Simulation summary

* low-density amorphous structure of InGaZnO4 at 5.24 grams per cubic centimetre, O atom (bonded to 3 In and 1 Ga at 1.85 to 2.64 Å), melt-quench model no. 4, without defects: LAK on r²SCAN geometries (remark: such values missed their lab check; a learned potential made the glass; the sign means little, as η is near 1) quadrupole coupling C_Q of ¹⁷O 2.77 MHz